Compound; System; Theory; Remark; Energy relative to the wurtzite film [meV per formula unit]
layered hexagonal (held flat) AlN with Zn on 16.7% of the cation sites and Zr on 16.7% of the cation sites; clamped to the wurtzite phase's (0001) plane at +1% biaxial strain, one quasi-random Al32Zn8Zr8N48 cell; r²SCAN+rVV10; not checked against measurements; 253.5
AlN, layered hexagonal, buckling suppressed by constraint, cation-site dopants Ca (16.7%) and Ti (16.7%); clamped to the wurtzite phase's (0001) plane at +3% biaxial strain, one quasi-random Al32Ca8Ti8N48 cell; PBEsol; not checked against measurements; 122.4
GaN, layered hexagonal, buckling suppressed by constraint, cation-site dopants Ca (8.33%) and Si (8.33%); clamped to the wurtzite phase's (0001) plane at +2% biaxial strain, one quasi-random Ga40Ca4Si4N48 cell; r2SCAN; not checked against measurements; 449.4
planar-constrained hexagonal h-GaN with 8.33% of the cations replaced by In; clamped to the wurtzite phase's (0001) plane at -2% biaxial strain, one quasi-random Ga44In4N48 cell; HSE06 on r²SCAN+rVV10 geometries; not checked against measurements; 652.2
planar-constrained hexagonal h-GaN with 16.7% of the cations replaced by In; clamped to the wurtzite phase's (0001) plane at 0% biaxial strain, one quasi-random Ga40In8N48 cell; HSE06 on r²SCAN+rVV10 geometries; not checked against measurements; 551.4
layered hexagonal (held flat) ZnO with Be on 8.33% of the cation sites; clamped to the wurtzite phase's (0001) plane at +1% biaxial strain, one quasi-random Zn44Be4O48 cell; r²SCAN+rVV10; not checked against measurements; 202.1